DFT results

Calculations on the Al vacancy on Al-terminated D023 Al3Zr(001) (bulk-terminated, minimum-surface-energy termination) with RPBE + transition-state theory with r2SCAN vibrations (remark: the same calculation in r2SCAN missed its lab check on pure metals' adatoms; this ideal face wouldn't be stable in equilibrium) yield a decimal logarithm of the defect diffusivity in cm²/s at 300 °C of -5.7, a log₁₀ δD (surface mass transport, cm³/s, 100 °C, stoichiometric) of -19.8, a log₁₀ δD (surface mass transport, cm³/s, 300 °C, stoichiometric) of -16.5 and a log₁₀ δD (surface mass transport, cm³/s, 400 °C, stoichiometric) of -15.6. Calculations on an Ir interstitial (Ir_i) in IrSi (space group #62) with r2SCAN + transition-state theory with r2SCAN vibrations (remark: this method missed its lab check on diffusion in compounds; the perfect crystal would probably distort at 0 K; the crystal distorts easily, so it may depend on the cell) yield a log10 of the defect diffusion coefficient along the b axis in cm²/s at 300 °C of -18.7. Calculations on interstitial Si in ZrSi (space group Cmcm) with r2SCAN + transition-state theory with r2SCAN vibrations (remark: this method missed its lab check on diffusion in compounds) yield a log₁₀ of the defect's own diffusivity parallel to a (cm²/s, not multiplied by defect concentration) at 300 °C of -15.1. With PBEsol + transition-state theory with r2SCAN vibrations, we obtain for a vacant Pd site (VPd) in Pd2Si (space group #189) (remark: the same calculation in r2SCAN missed its lab check on diffusion in compounds; the vibrations may not be converged with the k-points; the crystal distorts easily, so it may depend on the cell; may be far off, as the crystal is nearly unstable) a lg D of the migrating defect in the [001] direction (c axis), D in cm² s⁻¹, 300 °C of -10.6. Calculations on Si_ad on Si-terminated C49-ZrSi2(021) (without surface reconstruction) with PBEsol + transition-state theory with r2SCAN vibrations (remark: the same calculation in r2SCAN missed its lab check on pure metals' adatoms; a lower path may exist; another, rearranged cut of this plane is lower; this ideal face wouldn't be stable in equilibrium) yield a base-10 logarithm of the defect diffusion coefficient (cm²/s) across [100] at 300 °C of -13.2. With r2SCAN + transition-state theory with r2SCAN vibrations, we obtain for the Ni vacancy on Al-terminated D513 Ni2Al3(10-10) (bulk-terminated, minimum-surface-energy termination) (remark: this method missed its lab check on pure metals' adatoms; its lowest form is Al vacancy plus Al on Ni's site; a lower path may exist) a decimal logarithm of the defect diffusivity in cm²/s for surface migration along [010] at 300 °C of -21.2, a log10 of the surface-layer thickness–diffusivity product for mass transport (δD, cm^3 s^-1), 100 °C, along [010], at exact stoichiometry of -43.6, a log10 of the surface-layer thickness–diffusivity product for mass transport (δD, cm^3 s^-1), 300 °C, along [010], at exact stoichiometry of -31.2 and a log10 of the surface-layer thickness–diffusivity product for mass transport (δD, cm^3 s^-1), 400 °C, along [010], at exact stoichiometry of -27.7. Calculations on the Al adatom on Al-terminated D022 Al3Nb(110) (ideal cut, lowest-energy termination) with PBEsol + transition-state theory with r2SCAN vibrations (remark: the same calculation in r2SCAN missed its lab check on pure metals' adatoms) yield a base-10 logarithm of the defect diffusion coefficient (cm²/s) across [-110] at 300 °C of -9.5, a lg(δD) for surface mass transport, δD in cm³/s, T = 100 °C, across [-110], stoichiometric crystal of -29.1, a lg(δD) for surface mass transport, δD in cm³/s, T = 300 °C, across [-110], stoichiometric crystal of -22.0 and a lg(δD) for surface mass transport, δD in cm³/s, T = 400 °C, across [-110], stoichiometric crystal of -20.0. Calculations on Si_ad on Si-terminated C40-TaSi2(10-11) (surface atoms repositioned to the most stable arrangement identified in the cell of the ideal termination) with r2SCAN + transition-state theory with r2SCAN vibrations (remark: this method missed its lab check on pure metals' adatoms) yield a base-10 logarithm of the defect diffusion coefficient (cm²/s) across [010] at 300 °C of -7.0, a lg(δD) for surface mass transport, δD in cm³/s, T = 100 °C, across [010], stoichiometric crystal of -20.5, a lg(δD) for surface mass transport, δD in cm³/s, T = 300 °C, across [010], stoichiometric crystal of -17.0 and a lg(δD) for surface mass transport, δD in cm³/s, T = 400 °C, across [010], stoichiometric crystal of -16.0. Calculations on the Si vacancy on Pt-terminated I4/mmm Pt2Si(101) (bulk-terminated, minimum-surface-energy termination) with RPBE + transition-state theory with r2SCAN vibrations (remark: the same calculation in r2SCAN missed its lab check on pure metals' adatoms; a lower path may exist; this ideal face wouldn't be stable in equilibrium) yield a base-10 logarithm of the defect diffusion coefficient (cm²/s) across [010] at 300 °C of -18.5, a lg(δD) for surface mass transport, δD in cm³/s, T = 100 °C, across [010], stoichiometric crystal of -55.9, a lg(δD) for surface mass transport, δD in cm³/s, T = 300 °C, across [010], stoichiometric crystal of -38.8 and a lg(δD) for surface mass transport, δD in cm³/s, T = 400 °C, across [010], stoichiometric crystal of -34.0. Calculations on complex of one Ru atom on an Si site and one Si vacancy in Ru2Si (space group #62) with PBEsol + transition-state theory with r2SCAN vibrations (remark: the same calculation in r2SCAN missed its lab check on diffusion in compounds; its lowest form is Ru vacancy plus 2 × Ru on Si's site; a lower path may exist) yield a lg D of the migrating defect in the [001] direction (c axis), D in cm² s⁻¹, 300 °C of -33.5. With r2SCAN + transition-state theory with r2SCAN vibrations, we obtain for an adsorbed Nb atom on the Si termination of C40 NbSi2(10-10) (surface atoms repositioned to the most stable arrangement identified in the cell of the ideal termination) (remark: this method missed its lab check on pure metals' adatoms; its lowest form is Nb on Si's site plus Si adatom; a lower path may exist; uses lower magnetic states in which it wasn't relaxed) a base-10 logarithm of the defect diffusion coefficient (cm²/s) across [010] at 300 °C of -18.2, a lg(δD) for surface mass transport, δD in cm³/s, T = 100 °C, across [010], stoichiometric crystal of -55.6, a lg(δD) for surface mass transport, δD in cm³/s, T = 300 °C, across [010], stoichiometric crystal of -39.3 and a lg(δD) for surface mass transport, δD in cm³/s, T = 400 °C, across [010], stoichiometric crystal of -34.7. With PBEsol + transition-state theory with r2SCAN vibrations, we obtain for Hf_ad on Al/Hf-terminated HfAl(001) (CrB prototype) (without surface reconstruction) (remark: the same calculation in r2SCAN missed its lab check on pure metals' adatoms; its lowest form is Hf on Al's site plus Al adatom; a lower path may exist; this ideal face wouldn't be stable in equilibrium) a base-10 logarithm of the defect diffusion coefficient (cm²/s) across [100] at 300 °C of -21.6. With PBEsol + transition-state theory with r2SCAN vibrations, we obtain for the Au vacancy on Al/Au-terminated P21/m AuAl(10-1) (ideal cut, lowest-energy termination, cell with β = 92°) (remark: the same calculation in r2SCAN missed its lab check on pure metals' adatoms; a lower path may exist; this ideal face wouldn't be stable in equilibrium) a base-10 logarithm of the defect diffusion coefficient (cm²/s) across [010] at 300 °C of -8.9, a lg(δD) for surface mass transport, δD in cm³/s, T = 100 °C, across [010], stoichiometric crystal of -30.1, a lg(δD) for surface mass transport, δD in cm³/s, T = 300 °C, across [010], stoichiometric crystal of -22.7 and a lg(δD) for surface mass transport, δD in cm³/s, T = 400 °C, across [010], stoichiometric crystal of -20.7. Calculations on paired Os and Al vacancies in Os2Al3 (space group #139) with PBEsol + transition-state theory with r2SCAN vibrations (remark: the same calculation in r2SCAN missed its lab check on diffusion in compounds; a lower path may exist; uses lower magnetic states in which it wasn't relaxed; an unusually small prefactor, for which the harmonic approximation is untested) yield a log10 of the basal-plane defect diffusion coefficient in cm²/s at 300 °C of -17.2. With PBEsol + transition-state theory with r2SCAN vibrations, we obtain for the Si vacancy on Mo/Si-terminated A15 Mo3Si(211) (bulk-terminated, minimum-surface-energy termination) (remark: the same calculation in r2SCAN missed its lab check on pure metals' adatoms; a lower path may exist; this ideal face wouldn't be stable in equilibrium) a base-10 logarithm of the defect diffusion coefficient (cm²/s) across [01-1] at 300 °C of -20.2, a lg(δD) for surface mass transport, δD in cm³/s, T = 100 °C, across [01-1], stoichiometric crystal of -69.1, a lg(δD) for surface mass transport, δD in cm³/s, T = 300 °C, across [01-1], stoichiometric crystal of -48.0 and a lg(δD) for surface mass transport, δD in cm³/s, T = 400 °C, across [01-1], stoichiometric crystal of -42.2. With r2SCAN + transition-state theory with r2SCAN vibrations, we obtain for paired Cu and Al vacancies in Cu2Al3 (space group #164) (remark: this method missed its lab check on diffusion in compounds; its lowest form is 2 × Cu vacancy plus Cu on Al's site; a lower path may exist) a lg D of the migrating defect in the [001] direction (c axis), D in cm² s⁻¹, 300 °C of -11.3. With RPBE + transition-state theory with r2SCAN vibrations, we obtain for the Si vacancy on Si-terminated C54 TiSi2(111) (ideal cut, with a the shortest axis and c the longest) (remark: the same calculation in r2SCAN missed its lab check on pure metals' adatoms; another, rearranged cut of this plane is lower; the path runs obliquely to this direction) a decimal logarithm of the defect diffusivity in cm²/s for surface migration along [-110] at 300 °C of -13.0, a log10 of the surface-layer thickness–diffusivity product for mass transport (δD, cm^3 s^-1), 100 °C, along [-110], at exact stoichiometry of -33.8, a log10 of the surface-layer thickness–diffusivity product for mass transport (δD, cm^3 s^-1), 300 °C, along [-110], at exact stoichiometry of -26.0 and a log10 of the surface-layer thickness–diffusivity product for mass transport (δD, cm^3 s^-1), 400 °C, along [-110], at exact stoichiometry of -23.8. Calculations on an Al interstitial (Al_i) in Al2Ti (space group #65) (a < b setting) with PBEsol + transition-state theory with r2SCAN vibrations (remark: the same calculation in r2SCAN missed its lab check on diffusion in compounds) yield a log10 of the defect diffusion coefficient along the b axis in cm²/s at 300 °C of -16.0. With r2SCAN + transition-state theory with r2SCAN vibrations, we obtain for an Al adatom on the (210) surface of fcc Al (without surface reconstruction) (remark: this method missed its lab check; this ideal face wouldn't be stable in equilibrium) a base-10 logarithm of the defect diffusion coefficient (cm²/s) across [001] at 300 °C of -8.7. With r2SCAN + transition-state theory with r2SCAN vibrations, we obtain for the Y vacancy on Al-terminated D019 Al3Y(10-11) (bulk-terminated, minimum-surface-energy termination) (remark: this method missed its lab check on pure metals' adatoms; its lowest form is Al vacancy plus Al on Y's site; a lower path may exist; may not be converged with the cell's size; this ideal face wouldn't be stable in equilibrium; an unusually large prefactor, for which the harmonic approximation is untested) a decimal logarithm of the defect diffusivity in cm²/s for surface migration along [010] at 300 °C of -25.4, a log10 of the surface-layer thickness–diffusivity product for mass transport (δD, cm^3 s^-1), 100 °C, along [010], at exact stoichiometry of -52.3, a log10 of the surface-layer thickness–diffusivity product for mass transport (δD, cm^3 s^-1), 300 °C, along [010], at exact stoichiometry of -36.3 and a log10 of the surface-layer thickness–diffusivity product for mass transport (δD, cm^3 s^-1), 400 °C, along [010], at exact stoichiometry of -31.9. Calculations on a vacant W site (VW) in W5Si3 (space group #140) with PBEsol + transition-state theory with r2SCAN vibrations (remark: the same calculation in r2SCAN missed its lab check on diffusion in compounds) yield a log10 of the basal-plane defect diffusion coefficient in cm²/s at 300 °C of -39.3. Calculations on the Ir adatom on fcc Ir(311) (ideal cut) with RPBE + transition-state theory with r2SCAN vibrations (remark: the same calculation in r2SCAN missed its lab check) yield a decimal logarithm of the defect diffusivity in cm²/s for surface migration along [0-11] at 300 °C of -10.6, a common logarithm of the surface mass-transport product δD (cm³/s) for diffusion along [0-11] at 100 °C of -29.0, a common logarithm of the surface mass-transport product δD (cm³/s) for diffusion along [0-11] at 300 °C of -22.5 and a common logarithm of the surface mass-transport product δD (cm³/s) for diffusion along [0-11] at 400 °C of -20.7. Calculations on the Al vacancy on Al-terminated θ-CuAl2(110) (surface atoms repositioned to the most stable arrangement identified in the cell of the ideal termination) with RPBE + transition-state theory with r2SCAN vibrations (remark: the same calculation in r2SCAN missed its lab check on pure metals' adatoms; the path runs obliquely to this direction) yield a base-10 logarithm of the defect diffusion coefficient (cm²/s) across [1-11] at 300 °C of -7.5, a lg(δD) for surface mass transport, δD in cm³/s, T = 100 °C, across [1-11], stoichiometric crystal of -23.0, a lg(δD) for surface mass transport, δD in cm³/s, T = 300 °C, across [1-11], stoichiometric crystal of -18.7 and a lg(δD) for surface mass transport, δD in cm³/s, T = 400 °C, across [1-11], stoichiometric crystal of -17.4. With RPBE + transition-state theory with r2SCAN vibrations, we obtain for a vacant Al site (VAl) in Al3Ni (space group #62) (remark: the same calculation in r2SCAN missed its lab check on diffusion in compounds) a log10 of the defect diffusion coefficient along the b axis in cm²/s at 300 °C of -6.6.